Sc2PtCu2 [I4/mmm] / r2SCAN / volume 16.0 Å³ per atom
Ti2GaC MAX phase [P6_3/mmc] / PBEsol / volume 13.4 Å³ per atom